First-principles data

crystal & symmetry & system & method & remark & result & measured \\
\hline
MgZn$_{2}$O$_{3}$ & No. 119 & - & PET-MAD-S 1.6 (machine-learned potential) & - & mean lattice thermal conductivity at 300 K 35.24 W/(m K); lattice thermal conductivity across the c axis at 300 K 39.13 W/(m K); mean lattice thermal conductivity at 300 K with a single isotope of each element 38.32 W/(m K) & - \\
CdHg$_{3}$Se$_{3}$Te & No. 8 & - & r2SCANh & - & volume 30.6 Å³/atom & - \\
La$_{2}$Pd$_{2}$PBiO$_{2}$ & No. 99 & under 10 GPa pressure & DFT-r2SCAN & - & density of states within about 0.2 eV of the Fermi level 0.396 states/eV per atom & - \\
LaAuZnGa2 & I-4m2 & - & OFR2 & - & formation energy -0.66 eV/atom & - \\
In$_{2}$GaBSb$_{2}$P$_{2}$ & No. 25 & - & DFT-HSE06 & - & volume 24.3 Å³/atom & - \\
TaGe & No. 156 & - & DFT-r2SCAN & doubtful: it relaxed to a cell whose proportions differ from the given one's by over 8% & lowest optical phonon at the zone centre (negative if imaginary) 62.02 cm⁻¹ & - \\
Ag$_{2}$AlGaSe$_{2}$Te$_{2}$ & No. 5 & - & DFT-r2SCAN & - & mean electron effective mass 0.13 m_e & - \\
KAuS$_{2}$ & No. 127 & - & DFT-PBEsol & - & bulk modulus 27 GPa & - \\
Sr$_{4}$SnTe$_{5}$ & No. 166 & - & DFT-HSE06 & - & lattice constant a 4.693 Å; lattice constant c 57.56 Å; density 5.023 g/cm³; mean distance to the nearest neighbour 3.309 Å & - \\
GaAl$_{2}$N$_{3}$ & No. 36 & - & PET-OMAD-S (machine-learned potential) & - & volume 10.8 Å³/atom & - \\
HfFeCoGa & F-43m & - & DFT-PBEsol & - & lowest optical phonon at the zone centre (negative if imaginary) 194.6 cm⁻¹ & - \\
Al$_{4}$GaInP$_{6}$ & P3m1 & - & PET-MAD-S 1.6 (machine-learned potential) & - & elastic constant C44 36.24 GPa; Poisson's ratio (Hill average) 0.263; Vickers hardness (empirical estimate) 6.656 GPa; longitudinal speed of sound in a polycrystal 6.646 km/s; transverse speed of sound in a polycrystal 3.770 km/s; elastic Debye temperature 449.9 K & - \\
cadmium hafnate & No. 148 & - & vdW-DF3-opt1 & - & volume 13.1 Å³/atom & - \\
V3Mo3Al2C4 & P3m1 & on the lattice of Ta3Mo3Al2C4 & DFT-r2SCAN & - & density of states within about 0.4 eV of the Fermi level 0.720 states/eV per atom & - \\
Nb$_{2}$Zn & No. 139 & - & DFT-PBEsol & doubtful & Drude plasma energy (in the basal plane) 3.518 eV & - \\
4H-zinc monosulfide & - & under uniaxial strain of +2.4% in the [11-20] direction & B1WC & - & theoretical band gap 3.15 eV & unstrained ZnS (4H, P63mc): band gap = 3.85 eV \\
In$_{5}$NP$_{3}$As & No. 160 & - & MS0 & - & theoretical band gap 0.00 eV & - \\
CaCuAs & No. 194 & - & PET-OMat-S (machine-learned potential) & without LO-TO splitting & highest zone-center phonon frequency 238 cm-1 & - \\
YZnIn$_{2}$ & No. 123 & - & AM05 & - & volume 21.7 Å³/atom & - \\
Mg$_{2}$CuAu$_{4}$ & No. 139 & - & DFT-r2SCAN & - & volume 17.7 Å³/atom & - \\
gold(III) phosphate & No. 82 & - & MACE-MPA-0 (machine-learned potential) & - & bulk modulus 51 GPa & - \\
InGaB$_{2}$As$_{4}$ & No. 38 & - & DFT-HSE06 & - & lowest optical phonon at the zone centre (negative if imaginary) 53.23 cm⁻¹ & - \\
Al$_{3}$GaS$_{3}$Se$_{3}$ & No. 146 & - & HLE16 & - & hole mass (harmonic mean over directions) 0.812 m_e & - \\
Ta$_{6}$CN$_{2}$ & No. 162 & - & SevenNet-0 (machine-learned potential) & - & formation energy -0.81 eV/atom & - \\
Zr$_{4}$GaN$_{2}$S & No. 187 & - & DFT-PBEsol & - & density of states within about 0.2 eV of the Fermi level 0.385 states/eV per atom; shear modulus (Hill average) 92.25 GPa; Young's modulus (Hill average) 234.1 GPa; elastic constant C11 267.4 GPa; elastic constant C12 121.1 GPa; elastic constant C13 116.2 GPa & - \\
HfTa2C2 & Immm & - & r2SCAN+SOC & - & volume 13.6 Å³/atom & - \\
Ru$_{2}$PtNi & No. 47 & - & vdW-DF-C09 & - & theoretical band gap 0.00 eV & - \\
KNa$_{3}$H$_{2}$O$_{2}$Cl$_{2}$ & No. 6 & - & DFT-HSE06 & - & mean electron effective mass 0.44 m_e & - \\
AuGeBi & P3m1 & - & DFT (LDA) & - & density of states within about 0.2 eV of the Fermi level 0.448 states/eV per atom; mean Fermi velocity 11.19 10⁵ m/s & - \\
SnGeSi$_{4}$ & No. 119 & (001) biaxial strain, ε = -0.75% & DFT-r2SCAN & - & volume 22.5 Å³/atom & - \\
CsNaCd$_{2}$P$_{2}$ & No. 164 & - & WC & - & theoretical smallest direct gap 0.314 eV & - \\
Mo2Si & I4/mcm & - & DFT-r2SCAN & - & lowest optical phonon at the zone centre (negative if imaginary) 142.4 cm⁻¹ & - \\